crystal  system  method  remark  base-10 logarithm of the per-site reverse rate constant in s⁻¹ at 300 °C and unit coverages
N2(ads) → 2 N(ads) on Mo(110) with 10.7 preadsorbed O atoms per nm²  surface cell area 1.12 nm²  harmonic transition-state theory on RPBE//rev-vdW-DF2  the layer rearranges into a higher form than its reference, and a lower one may exist; the layer has a lower arrangement that the search missed; the barrier may be far too high, as the path may not begin at the reactant's lowest pose  -17.7